First-principles data

Task: estimate the r2SCAN + spin-orbit coupling result for Rb4I3Cl [Cmmm].
Answer: valence spin splitting 0.00 meV, valence spin splitting coefficient α 0.00 eV Å, conduction spin splitting 0.00 meV and conduction spin splitting coefficient α 0.00 eV Å

Q: What does r2SCAN + spin-orbit coupling give for Cs2KYCl6 [P2_1/c]?
A: The valence spin splitting is 0.00 meV, the valence spin splitting coefficient α is 0.00 eV Å, the conduction spin splitting is 0.00 meV and the conduction spin splitting coefficient α is 0.00 eV Å.

Q: What does r2SCAN + spin-orbit coupling give for Li2ZrBr6 [P-31m]?
A: The valence spin splitting is 0.00 meV, the valence spin splitting coefficient α is 0.00 eV Å, the conduction spin splitting is 0.00 meV and the conduction spin splitting coefficient α is 0.00 eV Å.

Q: What does r2SCAN + spin-orbit coupling give for CH9Cl2N5 [P2_1/c]?
A: The valence spin splitting is 0.00 meV, the valence spin splitting coefficient α is 0.00 eV Å, the conduction spin splitting is 0.00 meV and the conduction spin splitting coefficient α is 0.00 eV Å.

Q: What does r2SCAN + spin-orbit coupling give for C7H7NS4W [P-1]?
A: The valence spin splitting is 0.00 meV, the valence spin splitting coefficient α is 0.00 eV Å, the conduction spin splitting is 0.00 meV and the conduction spin splitting coefficient α is 0.00 eV Å.

Q: What does r2SCAN + spin-orbit coupling give for C12H8O2S [P2_1]?
A: The valence spin splitting is 0.00 meV and the conduction spin splitting is 0.00 meV.

Task: estimate the r2SCAN + spin-orbit coupling result for tetragonal NaNbO3 [P4/mbm].
Answer: valence spin splitting 0.00 meV, valence spin splitting coefficient α 0.00 eV Å, conduction spin splitting 0.00 meV and conduction spin splitting coefficient α 0.00 eV Å

Task: estimate the r2SCAN + spin-orbit coupling result for SrV2O6 [C222].
Answer: valence spin splitting 0.00 meV and conduction spin splitting 0.00 meV

Q: What does r2SCAN + spin-orbit coupling give for C6H9NO5S [P2_1]?
A: The valence spin splitting is 0.00 meV and the conduction spin splitting is 0.00 meV.

Q: What does r2SCAN + spin-orbit coupling give for BaSr8As6 [R-3]?
A: The valence spin splitting is 0.00 meV, the valence spin splitting coefficient α is 0.00 eV Å, the conduction spin splitting is 0.00 meV and the conduction spin splitting coefficient α is 0.00 eV Å.

Task: estimate the r2SCAN + spin-orbit coupling result for gamma-Y2Si2O7 [P2_1/c].
Answer: valence spin splitting 0.00 meV, valence spin splitting coefficient α 0.00 eV Å, conduction spin splitting 0.00 meV and conduction spin splitting coefficient α 0.00 eV Å

Q: What does r2SCAN + spin-orbit coupling give for C11H13ON4Cl [P1]?
A: The valence spin splitting is 0.00 meV and the conduction spin splitting is 0.00 meV.